formula; space group; system; method; remark; result
Ca₇In₃O₂; Cmmm; -; mBEEF; -; density of states within about 0.4 eV of the Fermi energy 0.298 states/eV per atom
Ba₂CuFeO₃S; P4/nmm; -1.2% isotropic strain within the (100) plane; mBEEF; -; "density of states within about 0.4 eV of the Fermi energy 0.167 states/eV per atom; electron spin polarization in an energy window around EF -29.39 %; max. atomic spin moment ms 4.013 Bohr magnetons"
Y2FeCoGe4; C2; -; HISS; -; density of states within about 0.4 eV of the Fermi energy 0.383 states/eV per atom
Co₆Cu₂AgAl₆; Fmmm; -; DFT (LDA); -; "density of states within about 0.4 eV of the Fermi energy 0.783 states/eV per atom; electron spin polarization in an energy window around EF -47.60 %; max. atomic spin moment ms 1.069 Bohr magnetons"
Mn2CuAu3; Cmmm; -; DFT-PBEsol; -; "density of states within about 0.4 eV of the Fermi energy 0.606 states/eV per atom; max. atomic spin moment ms 3.789 Bohr magnetons"
C2H6Cu; P21/c; -; rVV10; -; density of states within about 0.4 eV of the Fermi energy 0.095 states/eV per atom
NiCo3Si8; Cmmm; -; DFT (LDA); -; density of states within about 0.4 eV of the Fermi energy 0.286 states/eV per atom
tetragonal W₅Si₃; -; under 12 GPa pressure; DFT-HSE06; -; density of states within about 0.4 eV of the Fermi energy 0.411 states/eV per atom
anticotunnite Mg₂Ge; -; -1.6% isotropic strain within the (001) plane; DFT-HSE06; -; density of states within about 0.4 eV of the Fermi energy 0.129 states/eV per atom
Pd₁₀InHgSe₂; I4/mmm; -2% isotropic strain within the (001) plane; DFT-r2SCAN; -; density of states within about 0.4 eV of the Fermi energy 0.335 states/eV per atom
TaWMo₂Co₁₂; P6̄m2; -1% isotropic strain within the (0001) plane; DFT-PBEsol; -; "density of states within about 0.4 eV of the Fermi energy 0.900 states/eV per atom; electron spin polarization in an energy window around EF -2.49 %; max. atomic spin moment ms 0.246 Bohr magnetons; ΔE vs. the undeformed cell 4.406 meV atom⁻¹; mean in-plane normal stress in the tension-positive convention -6.252 GPa"
Sc₈AsPBi₆; Immm; +0.5% isotropic strain within the (100) plane; DFT-r2SCAN; -; "density of states within about 0.4 eV of the Fermi energy 0.215 states/eV per atom; ΔE vs. the undeformed cell 0.449 meV atom⁻¹; mean in-plane normal stress in the tension-positive convention 0.653 GPa"
VFe₆Ni₇; P4/mmm; -; DFT-PBEsol; -; "density of states within about 0.4 eV of the Fermi energy 0.867 states/eV per atom; electron spin polarization in an energy window around EF -17.49 %; max. atomic spin moment ms 2.498 Bohr magnetons"
Pd₁₀SeS₇; P1; uniaxial [010] strain of +2%, laterally clamped; DFT-HSE06; -; density of states within about 0.4 eV of the Fermi energy 0.327 states/eV per atom
Nb2Re2S5Te3; P3m1; -2% biaxial strain in the (0001) plane; rev-vdW-DF2; -; "density of states within about 0.4 eV of the Fermi energy 0.665 states/eV per atom; ΔE vs. the undeformed cell 7.367 meV atom⁻¹; mean in-plane normal stress in the tension-positive convention -3.299 GPa"
W₂MoCo₂Ni₇; C2/m; -4.5% (010) biaxial strain, out-of-plane dimension fixed; DFT-HSE06; -; density of states within about 0.4 eV of the Fermi energy 0.548 states/eV per atom
Sr₃In₂O₄Te₂; R3̄m; under 3 GPa pressure; rVV10; -; density of states within about 0.4 eV of the Fermi energy 0.279 states/eV per atom
Cr₂Al₉; P2₁/c; -; PBEsol+SOC; -; "density of states within about 0.4 eV of the Fermi energy 0.536 states/eV per atom; max. atomic spin moment ms 0.643 Bohr magnetons; maximum on-site orbital magnetic moment (absolute value) 0.009 Bohr magnetons"
AgCuAuI₂Br₂; C2; -; DFT-PBEsol; -; density of states within about 0.4 eV of the Fermi energy 0.737 states/eV per atom
FeCo₂B; Pnma; +2.4% (010) biaxial strain, out-of-plane dimension fixed; DFT-r2SCAN; -; "density of states within about 0.4 eV of the Fermi energy 0.670 states/eV per atom; electron spin polarization in an energy window around EF -56.59 %; max. atomic spin moment ms 2.943 Bohr magnetons; ΔE vs. the undeformed cell 15.95 meV atom⁻¹; mean in-plane normal stress in the tension-positive convention 10.78 GPa"
Ga₃NAs₂; P3m1; -; DFT-HSE06; -; density of states within about 0.4 eV of the Fermi energy 0.051 states/eV per atom
MnNiZn6; I4/mmm; at 12 GPa; r2SCAN+rVV10; -; "density of states within about 0.4 eV of the Fermi energy 0.311 states/eV per atom; max. atomic spin moment ms 3.112 Bohr magnetons"
WNb3S7Te; Pm; +2.4% biaxial strain in the (001) plane; v2-sregTM; -; density of states within about 0.4 eV of the Fermi energy 0.581 states/eV per atom
ScICl; P1; -; r2SCAN+rVV10; doubtful: the average over energy may be far from the value at the Fermi level itself, and can even change the other way; density of states within about 0.4 eV of the Fermi energy 0.581 states/eV per atom